| Formula | Symmetry | Theory | Computed E_gap [eV] |
|---|---|---|---|
| Cs2BaCd2S4 | No. 12 | optB88-vdW | 1.66 |